DFT results

Calculations on a Zn atom (bonded to 4 O; 2.32 Å from the defect) at interstitial H (charge -1; as H on metal; nearest metals Ga at 1.6 Å, Zn at 2.3 Å, Zn at 2.4 Å, Ga at 2.7 Å and Zn at 3.1 Å) in amorphous In-Ga-Zn oxide (In:Ga:Zn = 1:3:2) with r²SCAN (remark: such values missed their lab check; a learned potential made the glass; usually not the lowest form at this charge) yield a QCC C_Q for Zn-67 of 31.9 MHz and an asymmetry parameter η of the electric field gradient tensor of 0.74. Calculations on an O atom (bonded to 1 In and 2 Ga at 1.89 to 2.09 Å) in In-Ga-O in the amorphous phase (In:Ga at. ratio 1:2) (defect-free, melt-quenched sample 5) with r2SCAN with semicore states (remark: such values missed their lab check; a learned potential made the glass) yield a ¹⁷O quadrupolar coupling constant C_Q of 4.54 MHz. With r²SCAN, we obtain for an Au-on-In substitution (AuIn) in indium gallium zinc oxide (ZnInGaO4) [R3m] (modeled as ordered, uncharged defect) an on-site IFC of Au (softest axis) of 13.7 eV/Å², an intermediate principal on-site spring constant k_mid of gold of 31.6 eV/Å² and an on-site force constant of Au along the stiffest direction of 34.1 eV/Å². With HSE06+rVV10 on r2SCAN+rVV10 geometries, we obtain for Y adatom on freestanding 1H-MoS2 (monolayer) with one Mo atom substituted by Nb (remark: not checked against measurements; assumes that the spin changes freely) an activation energy for penetration of the sheet from the site where it lands of 5.08 eV. With RPBE, we obtain for an O vacancy near the interface of amorphous SiO2 on rutile SnO2(101) (1.9 Å into the rutile SnO2 from interface 1, total charge 0, reaction: the O vacancy + H2 → 2 H on its cations) (remark: one path at one site in one model; the H2 is bound to the site; not checked against measurements) a forward reaction barrier of 0.23 eV, an energy of the transition state relative to the final state of 1.24 eV and a ΔE = E_final − E_initial of -1.01 eV. With r2SCAN+rVV10//rev-vdW-DF2, we obtain for the breakup of surface-bound CH3OH into adsorbed CH3 and OH fragments on the (211) face of rhodium already carrying 9.4 CO per square nanometer (1.07 nm² of surface per periodic cell) (remark: not checked against measurements; the layer rearranges into a higher form than its reference, and a lower one may exist; the slab's lower magnetic state isn't used) an energy of reaction with all species adsorbed separately of 0.27 eV. With r2SCAN+rVV10, we obtain for Y/F co-substituted polar orthorhombic Hf0.5Zr0.5O2, Y at 3.12% of the cation sublattice and F at 1.56% of the anion sublattice (zero external stress, one Zr16Hf15YO63F SQS supercell, one domain, index 1 for the long axis and 3 for the polar axis, pointing along P relative to fluorite) (remark: not checked against measurements) a stiffness tensor element c11 of 387 GPa, a stiffness tensor element c22 of 398 GPa, a stiffness tensor element c33 of 386 GPa, a stiffness tensor element c23 of 130 GPa, a stiffness tensor element c13 of 115 GPa and a stiffness tensor element c12 of 151 GPa. With PBEsol, we obtain for the band of the Hf-O stretch of O bonded to Hf and three In (mixed with the symmetric In-O stretch of O bonded to Hf and three In; one mode per cell) at the reacting site after the step O-H* + HfCl4 → O-HfCl3* + HCl on hydroxyl-bearing (111) face of In2O3 (bixbyite structure) with 3.4 OH per nm² in bridging sites (cell covering 1.8 square nanometres) (remark: the product may have lower forms) an average length of the stretching bonds of 1.944 Å. Calculations on the Sc–Si complex (ScHf–SiHf) in o-hafnia [Pca2_1] (charge 0, spin 1/2, about C1 symmetry, nucleus: O with 1 Si at 1.86 Å and 2 Hf at 2.09 to 2.21 Å, 2.28 Å from the atom with the most spin) with HSE06 (remark: a lower, rearranged state exists; the electron may be partly the host's own) yield a p contribution to the site's PAW-sphere spin magnetisation of 0.153 electrons. With r²SCAN, we obtain for hexagonal GaN (P63mc) with Ti substituting for 6.25% of the Ga atoms (2.7×10²¹ cm⁻³) (periodic neutral doping, host r2SCAN lattice, single mirror plane at the site, without spin-orbit coupling) (remark: not checked against measurements; another form is close in energy, and other methods may prefer it; the band is ill-defined, so it's taken as rigid; dopant states pin the Fermi level, so the carrier count is an estimate) a height of the Fermi level above the conduction band bottom of 0.644 eV. With RPBE + transition-state theory with a kT/h prefactor, we obtain for an O vacancy near the interface of SiO2 on both polar faces of 4H-SiC (2.6 Å into the amorphous SiO2 from interface 2, the C face, (000-1), of 4H-SiC against SiO2, total charge 0, reaction: Si-Si + H2 → Si-H + H-Si) (remark: one path at one site in one model; not checked against measurements) a log10(kf/s⁻¹) with zero-point energy correction at 125 °C of -15.2, a log10(kf/s⁻¹) with zero-point energy correction at 400 °C of -3.5, a log10 of the backward rate constant in s⁻¹, including ZPE correction, at 125 °C of -22.3 and a log10 of the backward rate constant in s⁻¹, including ZPE correction, at 400 °C of -7.7. With r2SCAN with semicore states, we obtain for a Ga atom (bonded to 4 O at 1.82 to 1.89 Å) (the higher in coupling of 2 such) in non-crystalline In–Ga–Zn oxide with [In]:[Ga]:[Zn] = 3:2:1 (defect-free, melt-quenched sample 7) (remark: such values missed their lab check; a learned potential made the glass) a ⁷¹Ga C_Q of 20.5 MHz. Calculations on a short-circuited TiN(111)/HfO2(001)/TiN(111) capacitor with a polar Pca2_1 film and Ti-terminated electrodes (8 cation planes thick, rock-salt TiN strained to fit the film, abrupt single-domain model, polarization counted from cubic fluorite, with 1/2 O added and 1/2 H added for each outermost cation at its top interface, polarized away from the top interface) with TASK on r2SCAN+rVV10 geometries (remark: not checked against measurements) yield a change in electron barrier height at the top interface relative to the stoichiometric interface of -0.03 eV. With PBEsol on rescaled r2SCAN geometries, we obtain for a freestanding 3-nm-thick (010)-oriented thin film of nickel monosilicide (NiSi) [Pnma] (slab of 18 atomic layers, ordered N adlayer (3.5 atoms/nm²) on the top surface) a DOS at EF per conductor atom of 0.263 states/(eV atom). Calculations on B diffusion along the coincidence interface of Rh(111) with Ti(0001) (matched at 16:13 surface cells, rotated by 13.9°, Ti strained by 1.6% and 1.6%) with r²SCAN (remark: this method missed its lab check; an idealized interface; metastable, as the host can rebuild around the defect) yield a segregation energy referenced to the solute's lowest-energy site in bulk Rh (negative values favor segregation) of -0.24 eV. Calculations on an intermediate minimum on the potential energy surface for the gas-phase ligand exchange RuF5 + Al(CH3)2Cl → RuClF4 + Al(CH3)2F (quartet, with both the old and the new bonds) with ωB97X-D3(BJ) yield a r_Al–F (bond formed during the reaction) of 1.77 Å and an Al-F Mayer bond order (bond formed by the reaction) of 0.70. With optB86b-vdW on r2SCAN geometries, we obtain for Mg_i diffusion in molybdenum phosphide (MoP) [P-6m2] (remark: not checked against measurements) a migration energy in the (001) plane of 1.05 eV, a 3D migration barrier of 1.44 eV and a formation energy of the highest transition state for Mg migration, referenced to bulk Mg of 6.81 eV. With PBEsol on r2SCAN+rVV10 geometries, we obtain for a parallel-plate capacitor of wurtzite-type Al0.67Sc0.33N(0001) with both Pt(111) plates grounded (8 cation planes thick, ordered alloy with zigzag chains of the rarer cation, fcc Pt strained to fit the film, single domain, with 1/3 O added for each outermost cation at its top interface, polarized toward the top interface) (remark: the same calculation in HSE06 missed its lab check; an interface reacted) a Φn (P pointing away from the interface) of 1.35 eV, an EC − EF at the interface that the polarisation points towards of 0.72 eV, a depth of the valence-band maximum below the electrode Fermi level (P away from the interface) of 1.21 eV and a hole SBH at the interface on the head side of the polarization vector of 1.85 eV. With HSE06 ΔSCF on r2SCAN geometries, we obtain for an O atom (of a hydroxyl; neighbours In at 2.23 Å (which has 5 O), In at 2.23 Å (5 O), In at 2.27 Å (6 O); H at 0.988 Å; 0.99 Å from the defect) at interstitial H (charge +1; as a hydroxyl; nearest metals In at 2.6 Å, In at 2.8 Å, In at 2.9 Å, In at 2.9 Å and In at 3.1 Å) in In-Zn-O in the amorphous phase (In:Zn at. ratio 5:1) (remark: a learned potential made the glass; without the cell's charged background, about 0.2 eV higher per unit of positive charge) an O 1s core-level shift (CLS) from the mean O binding energy in the pristine film of 1.95 eV. With r²SCAN, we obtain for cleavage on the (111) plane of PbTe [Fm-3m] (cut between atomic planes 1.89 Å apart, with Te outermost on one side and Pb on the other) (remark: may depend on the slab's thickness) an ideal work of separation (rigid, fully separated) of 2.121 J/m^2. Calculations on the reaction Cu(dmap)2* → Cu(CH3N(CH3)CH2C(CH3)O)(dmap)* + H* on Al-terminated θ-CuAl2(001) precovered with 16.4 H per nm² (1.83 nm² cell, dmap: 1-dimethylamino-2-propoxide) with harmonic transition-state theory on RPBE//rev-vdW-DF2 (remark: the saddle has no imaginary mode on a rigid slab; the surface itself rearranges; the layer rearranges into a higher form than its reference, and a lower one may exist; may include a further rebuilding of the surface; may be too fast, as any rise to the separated fragments isn't counted) yield a log10 of the reactive sticking coefficient at 300 °C, neglecting site blocking by the layer of -20.2. With HSE06 + one-dimensional multiphonon theory, we obtain for the Mg–Si complex (MgSi–SiC) in 4H-silicon carbide (on the quasi-cubic site of C and the quasi-cubic site of Si, net spin 1 μB at charge -1 and 0 μB at charge -2) (remark: the pair isn't bound at some charges; depends on where the coupling is taken; such values missed their lab check badly, and real capture can be far faster) a σn (direct multiphonon, 300 K, q = -1) of 1e-19 cm², a σn (direct multiphonon, 150 K, q = -1) of 2.3e-20 cm², a σn (direct multiphonon, 450 K, q = -1) of 2.4e-19 cm², a Cn (300 K, direct multiphonon capture, defect charge q = -1 before capture) of 2e-12 cm³/s and an activation energy of the electron capture cross-section near 300 K, charge state -1 of 0.05 eV. With r2SCAN on HSE06 geometries, we obtain for the Be–S complex (BeC–SC) in diamond (carbon) (charge -1, spin 1/2, about Cs symmetry, nucleus: C with 4 C at 1.54 to 1.56 Å, 2.96 Å from the atom with the most spin) (remark: in a test radical the isotropic part was over 25% off the all-electron value) an A_iso(¹³C) of 28.1 MHz and a dipolar part of the ¹³C hyperfine interaction, (A∥ − A_iso)/2 of 1.17 MHz. Calculations on an O vacancy near the interface of amorphous ZrO2 on amorphous SiO2 (5.6 Å into the amorphous SiO2 from interface 2, at a site bonded to 2 Si) with HISS (remark: one site in one model; includes a wider rearrangement of the stack; not converged with the cell's size; the same calculation in HSE06 missed its lab check) yield a Hubbard U of the defect level, U_eff, with q = +1 as the middle charge state of -0.89 eV.